Simulation summary

| Compound | Symmetry | Theory | Remark | Result |
|---|---|---|---|---|
| I4 Mg1 Na2 | I4/mmm | LAK | - | harmonic mean of the directional hole effective masses 1.020 m_0 |
| Al1 K1 O4 Sn1 | I-4 | hybrid DFT (HSE06) | doubtful | harmonic mean of the directional hole effective masses 4.485 m_0 |
| PbZn4SeTe4 | R3m | DFT (PBEsol) | - | harmonic mean of the directional hole effective masses 0.319 m_0 |
| Mg1 O8 S2 Sr1 | R-3 | DFT (r2SCAN) | doubtful | harmonic mean of the directional hole effective masses 3.200 m_0 |
| CaPb2SnTe4 | P4/mmm | DFT (PBEsol) | - | harmonic mean of the directional hole effective masses 0.118 m_0; Voigt–Reuss–Hill shear modulus 25.98 GPa; isotropic Young's modulus in the Voigt–Reuss–Hill (VRH) scheme 65.14 GPa; C11 80.26 GPa; C12 47.56 GPa |
| As1 Na1 Sn1 | P3m1 | DFT (PBEsol) | - | harmonic mean of the directional hole effective masses 0.409 m_0; Voigt–Reuss–Hill shear modulus 16.21 GPa; isotropic Young's modulus in the Voigt–Reuss–Hill (VRH) scheme 41.03 GPa; C11 70.62 GPa; C12 20.00 GPa |
| Sb1 Sc3 Se2 Te4 | R3m | vdW-DF-cx | doubtful: the gap is so narrow that the bands may be inverted | harmonic mean of the directional hole effective masses 0.479 m_0 |
| Br3 Cl1 K1 Rb1 Tl2 | Pm | DFT (PBEsol) | doubtful | harmonic mean of the directional hole effective masses 1.148 m_0 |
| BeHgS2 | R3m | DFT (PBEsol) | - | harmonic mean of the directional hole effective masses 0.332 m_0; Voigt–Reuss–Hill shear modulus 28.71 GPa; isotropic Young's modulus in the Voigt–Reuss–Hill (VRH) scheme 75.79 GPa; ν_VRH 0.320; polycrystalline longitudinal elastic wave velocity v_l 4.288 km/s |
| As2 O2 Se1 Sr2 Te2 | C2/m | DFT (r2SCAN) | - | harmonic mean of the directional hole effective masses 0.258 m_0; largest normal-mode wavenumber at the simulation cell's Brillouin-zone center 663.5 1/cm |
| Ag1 In1 Se1 Te2 Zn1 | P1 | HISS | doubtful | harmonic mean of the directional hole effective masses 0.290 m_0 |
| LiSbF6 | Fm-3m | DFT (r2SCAN) | doubtful | harmonic mean of the directional hole effective masses 3.110 m_0 |
| Ag1 Ga2 Li1 S4 | I-42m | DFT (PBEsol) | doubtful | harmonic mean of the directional hole effective masses 0.861 m_0 |
| Pb3Hf2SnO9 | P3m1 | DFT (PBEsol) | - | harmonic mean of the directional hole effective masses 0.926 m_0; Voigt–Reuss–Hill shear modulus 61.86 GPa; isotropic Young's modulus in the Voigt–Reuss–Hill (VRH) scheme 161.6 GPa; C11 250.6 GPa; C12 102.5 GPa |
| Ca2 S1 Te3 Th1 | Amm2 | HLE17 | doubtful | harmonic mean of the directional hole effective masses 2.556 m_0 |
| Cd2 Mg1 Pb1 Se6 Zn2 | Cm | WC | doubtful: this method may have relaxed the cell to another structure than the given one | harmonic mean of the directional hole effective masses 1.091 m_0 |
| Br2 Cl2 I4 K3 Rb1 | P1 | MGGAC | doubtful | harmonic mean of the directional hole effective masses 2.187 m_0 |
| Mg6 S2 Se1 Te3 | P1 | EV93 | doubtful | harmonic mean of the directional hole effective masses 0.861 m_0 |
| B1 Ga2 P3 | P3m1 | DFT (PBEsol) | - | harmonic mean of the directional hole effective masses 0.240 m_0; Voigt–Reuss–Hill shear modulus 65.54 GPa; isotropic Young's modulus in the Voigt–Reuss–Hill (VRH) scheme 161.5 GPa; C11 183.3 GPa; C12 54.04 GPa |
| Ag1 Au2 Cl6 K3 | C2/m | HLE16 | doubtful | harmonic mean of the directional hole effective masses 3.406 m_0 |
| Pb1 Se2 Zn1 | Pmn2_1 | DFT (r2SCAN) | - | harmonic mean of the directional hole effective masses 0.708 m_0 |
| B2 O6 Pb1 Si1 | R-3 | r2SCAN+rVV10 | - | harmonic mean of the directional hole effective masses 1.458 m_0 |
| Ba2 K1 O6 Re1 | Fm-3m | SCAN | doubtful | harmonic mean of the directional hole effective masses 2.562 m_0 |
| SiCO4 | C2221 | DFT (LDA) | - | harmonic mean of the directional hole effective masses 1.861 m_0; largest normal-mode wavenumber at the simulation cell's Brillouin-zone center 1220 1/cm; mixing enthalpy with respect to P41212 SiO2 and P41212 CO2 8.928 meV atom⁻¹ |